Calculated properties

## tetragonal V3Al (space group P4/mmm)
r2SCAN+rVV10 results
density of states within about 0.2 eV of the Fermi level: 0.774 states/eV per atom
mean Fermi velocity: 2.354 10⁵ m/s
energy relative to the P63/mmc structure: -77.68 meV/atom

## monoclinic InSnSb (space group Cm)
HSE06 results
remark: doubtful: it includes the strain energy of another functional's geometry
formation energy: 0.03 eV per atom